Task: estimate the harmonic transition-state theory on optB88-vdW//rev-vdW-DF2 result for the reaction Ru(CH2CHCHCH2)(PhEt)* → Ru(CH2CHCCH2)(PhEt)* + H* on Ru(10-15) (PhEt: ethylbenzene) (remark: the same calculation in rev-vdW-DF2 missed its lab check on barriers).
Answer: log10 of the forward rate constant in s⁻¹ at 200 °C 5.6, log10 of the forward rate constant in s⁻¹ at 300 °C 6.8, log10 of the forward rate constant in s⁻¹ at 400 °C 7.6, common logarithm of the rate constant of the back reaction in s⁻¹ per site, at 300 °C and unit coverages -4.1 and log10 γ at 300 °C, γ = reaction probability per gas-surface collision 0.0

Q: What does harmonic transition-state theory on r2SCAN+rVV10//rev-vdW-DF2 give for CH3C(CH)O* dissociation to CH3C(C)O* + H* at the (110) surface of molybdenum (remark: the same calculation in rev-vdW-DF2 missed its lab check on barriers)?
A: The log10 of the forward rate constant in s⁻¹ at 200 °C is 6.2, the log10 of the forward rate constant in s⁻¹ at 300 °C is 7.5, the log10 of the forward rate constant in s⁻¹ at 400 °C is 8.3 and the common logarithm of the rate constant of the back reaction in s⁻¹ per site, at 300 °C and unit coverages is 3.5.